DFT results

1. Pb₂SnGe₂Si [Cm]: GGA-PBEsol volume 29.5 Å³ per atom
2. YLa₂B₆ [R-3m]: GGA-PBEsol volume 12.9 Å³ per atom
3. ZrSc₂N₃ [Immm]: SevenNet-l3i5 (machine-learned potential) volume 11.8 Å³ per atom
4. LaAuSn [F-43m]: PET-MAD-S 1.6 (machine-learned potential) volume 28.2 Å³ per atom
5. In₂Pd₅Ge [Pbam]: PET-OMat-S (machine-learned potential) volume 16.6 Å³ per atom
6. RuSrGe₃ [I4mm]: MACE-MPA-0 (machine-learned potential) volume 21.0 Å³ per atom
7. Ni₄YSb₂ [P4₂/mnm]: GGA-PBEsol volume 15.7 Å³ per atom
8. In₅Pt [P2₁/m]: GGA-PBEsol volume 23.0 Å³ per atom